Na2Te2O7 (space group Imma)
functional: r2SCAN meta-GGA
peak center of the strongest Raman line: 741 1/cm
percent area of the most intense Raman band: 53
scattering efficiency of the strongest Raman line: 610 ×10⁻⁹ per cm per sr
Raman scattering efficiency dS/dΩ summed over all modes: 1200 ×10⁻⁹ per cm per sr
⟨ε∞⟩: 3.52

LuWO4 (space group I41/a)
functional: r2SCAN+U
remark: has imaginary modes; without LO-TO splitting
highest-frequency Γ mode without LO–TO splitting: 834 1/cm

alpha-boron suboxide, electrons in the conduction band
functional: r2SCAN + spin-orbit coupling
Seebeck coefficient α for a doping density of 1e+18/cm³ at 300 K: -351 uV/K
Seebeck coefficient α for a doping density of 1e+19/cm³ at 300 K: -167 uV/K
Seebeck coefficient α for a doping density of 1e+20/cm³ at 300 K: -46 uV/K

SrCuO2(O2) (space group P-1)
functional: r2SCAN meta-GGA
upper limit of the phonon spectrum: 1181 1/cm
mean phonon frequency: 349 1/cm
Debye characteristic temperature from the first moment of the phonon spectrum: 670 K
largest frequency gap in the phonon band structure: 418 1/cm
vibrational zero-point energy: 64.9 meV atom⁻¹
cv at 298 K: 0.540 J/g·K